DFT results

r2SCAN meta-GGA gives Al1 H1 O5 S1 (C2/c) (remark: has imaginary modes) a most imaginary phonon frequency of -71 cm-1, a highest phonon frequency of 3755 cm-1 and a highest longitudinal phonon frequency at gamma of 3755 cm-1.
r²SCAN+U+rVV10 gives Br8 Fe2 Na1 Rb1 (C2/m) (remark: has imaginary modes) a most imaginary phonon frequency of -20 cm-1, a highest phonon frequency of 317 cm-1 and a highest longitudinal phonon frequency at gamma of 315 cm-1.